{"compound": "HfSnO₄", "space_group": "P2₁/m", "system": "(010) slab, 3.5 Å film", "method": "DFT-PBE", "conduction band minimum below the vacuum level [eV]": 5.0}